Calculated properties

1. NiNb2 [No. 140]: PBEsol calculated band gap 0.00 eV
2. Sn2Ge2STeSe2 [No. 6]: r2SCAN+rVV10 electron band mass 0.25 m_0
3. CuRuHf2 [No. 225]: HSE06 (remark: without LO-TO splitting) highest phonon wavenumber at q = 0 (without LO–TO splitting) 162 cm⁻¹
4. AlB3N3Sb [No. 160]: MS-PBEl mean atomic volume 10.1 A^3/atom